DFT results

In4Ga4As7P [Pm] by revTPSS (remark: doubtful: it includes the strain energy of another functional's geometry) -> mixing enthalpy with respect to Amm2 InGaAs2 and Amm2 InGaP2 3.443 meV atom⁻¹